{"compound": "Hg3MgSe4Te2Zn2", "space_group": "Cm", "method": "HSE06", "remark": "doubtful: it includes the strain energy of another functional's geometry", "enthalpy of mixing ΔH_mix from the P31m end members MgZn5Se4Te2 and MgHg5Se4Te2 [meV per atom]": 0.389}